Simulation summary

Compound, Space group, Method, Remark, Result
tetragonal zinc germanium arsenide, No. 115, HSE06 + spin-orbit coupling, -, "S (undoped, 300 K) -111 μV K⁻¹; S (undoped, 600 K) -91 μV K⁻¹; S (undoped, 900 K) -74 μV K⁻¹"
hexagonal GST-147, -, r2SCAN + spin-orbit coupling, "The undoped crystal's own electrons and holes change the coefficient by 10 μV/K or more up to 10¹⁸ per cm³ at 300 K, up to 10¹⁹ at 600 K and up to 10²⁰ at 900 K, and the second set's often at heavier doping and lower temperature too. Those values hang on the gap, and on giving electrons and holes the same relaxation time. r2SCAN usually makes a gap too narrow. HSE06 gives these bands a gap of 0.10 eV", "S (undoped, 300 K) 22 μV K⁻¹; S (undoped, 600 K) 64 μV K⁻¹"
low-temperature Ru₂Ge₃, -, DFT-HSE06, -, "S (undoped, 600 K) 581 μV K⁻¹; S (undoped, 900 K) 389 μV K⁻¹"
C14H12CdN8S2, P-1, r2SCAN + spin-orbit coupling, "The holes are so heavy that they may hop rather than move in bands, which the calculation assumes", "S (undoped, 900 K) -926 μV K⁻¹"
tetragonal Ca₂Ba₂As₂O, No. 139, r2SCAN + spin-orbit coupling, "The undoped crystal's own electrons and holes change the coefficient by 10 μV/K or more up to 10¹⁸ per cm³ at 900 K, and the second set's often at heavier doping and lower temperature too. Those values hang on the gap, and on giving electrons and holes the same relaxation time. r2SCAN usually makes a gap too narrow. HSE06 gives these bands a gap of 0.97 eV", "S (undoped, 300 K) -128 μV K⁻¹"
3R-calcium disilicide, No. 166, HSE06 + spin-orbit coupling, -, "S (undoped, 300 K) -27 μV K⁻¹; S (undoped, 600 K) -46 μV K⁻¹; S (undoped, 900 K) -55 μV K⁻¹"
hexagonal Zn₂Ba₂Sb₂O, No. 194, r2SCAN + spin-orbit coupling, "The undoped crystal's own electrons and holes change the coefficient by 10 μV/K or more up to 10¹⁹ per cm³ at 900 K, and the second set's often at heavier doping and lower temperature too. Those values hang on the gap, and on giving electrons and holes the same relaxation time. r2SCAN usually makes a gap too narrow. HSE06 gives these bands a gap of 0.85 eV", undoped a-axis Seebeck coefficient at 300 K 186 μV K⁻¹
monoclinic C₈H₁₆Au₂N₈Zn, No. 12, r2SCAN + spin-orbit coupling, -, "S (undoped, 900 K) 9 μV K⁻¹"
trigonal Al₂Mg₂Se₅, No. 164, HSE06 + spin-orbit coupling, -, undoped a-axis Seebeck coefficient at 900 K -832 μV K⁻¹; intrinsic Seebeck coefficient along the c axis at 900 K -1227 μV K⁻¹
monoclinic SnSrS₂, No. 14, HSE06 + spin-orbit coupling, -, intrinsic thermopower along the second most conductive direction at 900 K 205 μV K⁻¹
hexagonal sodium arsenide, No. 194, r2SCAN + spin-orbit coupling, "The undoped crystal's own electrons and holes change the coefficient by 10 μV/K or more up to 10¹⁸ per cm³ at 600 K and up to 10¹⁹ at 900 K, and the second set's often at heavier doping and lower temperature too. Those values, of which some even have their sign reversed, hang on the gap, and on giving electrons and holes the same relaxation time. r2SCAN usually makes a gap too narrow. HSE06 gives these bands a gap of 0.66 eV", undoped a-axis Seebeck coefficient at 300 K -828 μV K⁻¹; intrinsic Seebeck coefficient along the c axis at 300 K -1007 μV K⁻¹
TlDySe2, R-3m, DFT-HSE06, -, undoped a-axis Seebeck coefficient at 900 K 3 μV K⁻¹
orthorhombic Ga₂Ca₃As₄, No. 58, r2SCAN + spin-orbit coupling, "The undoped crystal's own electrons and holes change the coefficient by 10 μV/K or more up to 10¹⁸ per cm³ at 600 K and up to 10¹⁹ at 900 K, and the second set's often at heavier doping and lower temperature too. Those values, of which some even have their sign reversed, hang on the gap, and on giving electrons and holes the same relaxation time. r2SCAN usually makes a gap too narrow. HSE06 gives these bands a gap of 0.77 eV", undoped a-axis Seebeck coefficient at 300 K -40 μV K⁻¹; Seebeck tensor component S_bb at 600 K without doping -17 μV K⁻¹
trigonal Bi₂Ge₂Se₅, No. 164, HSE06 + spin-orbit coupling, -, undoped a-axis Seebeck coefficient at 600 K 3 μV K⁻¹; undoped a-axis Seebeck coefficient at 900 K 8 μV K⁻¹
tetragonal germanium ditelluride, No. 122, HSE06 + spin-orbit coupling, -, "S (undoped, 300 K) -4 μV K⁻¹"
orthorhombic In₂Ca₃As₄, No. 58, r2SCAN + spin-orbit coupling, "The undoped crystal's own electrons and holes change the coefficient by 10 μV/K or more up to 10¹⁸ per cm³ at 900 K, and the second set's often at heavier doping and lower temperature too. Those values hang on the gap, and on giving electrons and holes the same relaxation time. r2SCAN usually makes a gap too narrow. HSE06 gives these bands a gap of 0.82 eV", undoped a-axis Seebeck coefficient at 300 K -46 μV K⁻¹; Seebeck tensor component S_bb at 900 K without doping -56 μV K⁻¹
hexagonal Laves phase Al₂Hf, -, HSE06 + spin-orbit coupling, -, "S (undoped, 600 K) -2 μV K⁻¹; S (undoped, 900 K) -2 μV K⁻¹"
tetragonal TiAg₄Se₄, No. 121, HSE06 + spin-orbit coupling, -, "S (undoped, 900 K) 378 μV K⁻¹"
monoclinic Ba₃Si₄P₆, No. 11, r2SCAN + spin-orbit coupling, "The undoped crystal's own electrons and holes change the coefficient by 10 μV/K or more up to 10¹⁹ per cm³ at 900 K, and the second set's often at heavier doping and lower temperature too. Those values hang on the gap, and on giving electrons and holes the same relaxation time. r2SCAN usually makes a gap too narrow. HSE06 gives these bands a gap of 1.08 eV", Seebeck coefficient along the most conductive principal axis at 300 K without doping -831 μV K⁻¹; intrinsic thermopower along the second most conductive direction at 300 K 522 μV K⁻¹
orthorhombic PtCaGe₂, No. 71, HSE06 + spin-orbit coupling, -, intrinsic Seebeck coefficient along the c axis at 300 K -9 μV K⁻¹
tetradymite-type Sb₂Te₂Se, No. 166, HSE06 + spin-orbit coupling, -, undoped a-axis Seebeck coefficient at 900 K -36 μV K⁻¹
ZnAlSbTe, R3m, HSE06 + spin-orbit coupling, -, undoped a-axis Seebeck coefficient at 900 K -290 μV K⁻¹
monoclinic Bi₂AgSe₃Cl, No. 11, r2SCAN + spin-orbit coupling, "The undoped crystal's own electrons and holes change the coefficient by 10 μV/K or more up to 10¹⁸ per cm³ at 600 K and up to 10¹⁹ at 900 K, and the second set's often at heavier doping and lower temperature too. Those values hang on the gap, and on giving electrons and holes the same relaxation time. r2SCAN usually makes a gap too narrow. HSE06 gives these bands a gap of 0.81 eV", "S (undoped, 300 K) -58 μV K⁻¹; S (undoped, 600 K) 29 μV K⁻¹"
hexagonal AuLaGe, No. 186, r2SCAN + spin-orbit coupling, "The undoped crystal's own electrons and holes change the coefficient by 10 μV/K or more up to 10²⁰ per cm³ at 300 K, up to 10²⁰ at 600 K and up to 10²¹ at 900 K, and the second set's often at heavier doping and lower temperature too. Those values, of which some even have their sign reversed, hang on the overlap, and on giving electrons and holes the same relaxation time. r2SCAN can close a real gap", "S (undoped, 600 K) -8 μV K⁻¹"
monoclinic BiBa₆P₃, No. 11, HSE06 + spin-orbit coupling, -, "S (undoped, 600 K) 10 μV K⁻¹"
monoclinic SnGeS₃, No. 14, r2SCAN + spin-orbit coupling, -, "S (undoped, 900 K) 156 μV K⁻¹"
tetragonal barium copper sulfur fluoride, No. 129, r2SCAN + spin-orbit coupling, -, "S (undoped, 900 K) -580 μV K⁻¹"
rhombohedral Bi₈Te₉, No. 166, HSE06 + spin-orbit coupling, -, intrinsic Seebeck coefficient along the c axis at 300 K -36 μV K⁻¹; intrinsic Seebeck coefficient along the c axis at 600 K -60 μV K⁻¹
La2Zr2O5Se2, I4/mmm, r2SCAN + spin-orbit coupling, -, "S (undoped, 900 K) -122 μV K⁻¹"
orthorhombic ordered Ba₀.₅Sr₁.₅Si, No. 26, HSE06 + spin-orbit coupling, -, undoped a-axis Seebeck coefficient at 300 K -32 μV K⁻¹
orthorhombic cadmium diphosphide, No. 33, HSE06 + spin-orbit coupling, -, Seebeck tensor component S_bb at 900 K without doping -160 μV K⁻¹; intrinsic Seebeck coefficient along the c axis at 900 K -318 μV K⁻¹
orthorhombic Nb₂SrO₄, No. 57, r2SCAN + spin-orbit coupling, -, "S (undoped, 600 K) 142 μV K⁻¹"